MgAu3In (space group P21/m); r²SCAN; electronic density of states N(E_F) with SO coupling: 0.30 per eV per atom
potassium auride (space group Pm-3m, cubic); r²SCAN; electronic density of states N(E_F) with SO coupling: 0.02 per eV per atom
HfPd2Zn2 (space group C2/c, monoclinic); r²SCAN; electronic density of states N(E_F) with SO coupling: 0.34 per eV per atom
MoNiPt6 (space group P4/mmm, tetragonal); r²SCAN; electronic density of states N(E_F) with SO coupling: 0.89 per eV per atom
Ta6FeRu5 (space group Immm, orthorhombic); r²SCAN; electronic density of states N(E_F) with SO coupling: 0.74 per eV per atom; cohesive energy with SOC: 7.02 eV atom⁻¹
WRh4Pt4 (space group I4/mmm, tetragonal); r²SCAN; electronic density of states N(E_F) with SO coupling: 0.94 per eV per atom; cohesive energy with SOC: 5.67 eV atom⁻¹
HfTa2Ru3 (space group P4/mmm, tetragonal); r²SCAN; electronic density of states N(E_F) with SO coupling: 0.82 per eV per atom; cohesive energy with SOC: 7.08 eV atom⁻¹
NaUTiS4 (space group Imma); r²SCAN; electronic density of states N(E_F) with SO coupling: 0.50 per eV per atom
Zr6Sb2N (space group C2/m, monoclinic); r²SCAN; electronic density of states N(E_F) with SO coupling: 0.54 per eV per atom
Pd15CuBi4 (space group P4/mmm, tetragonal); r²SCAN; electronic density of states N(E_F) with SO coupling: 0.39 per eV per atom
K3LiAuO4 (space group C2/c, monoclinic); r²SCAN; electronic density of states N(E_F) with SO coupling: 0.67 per eV per atom
Ir2Pt3 (space group R-3m, rhombohedral); r²SCAN; electronic density of states N(E_F) with SO coupling: 1.24 per eV per atom; cohesive energy with SOC: 5.63 eV atom⁻¹